Simulation summary

PBEsol predicts that ErPtBi in F-43m (+2% biaxial strain in the (001) plane, other dimensions held) has a mean nearest-neighbour (NN) spacing of 2.920 Å, a minimum first-shell distance around Er of 2.920 Å and a distance from Er to its farthest first-shell neighbor of 2.920 Å.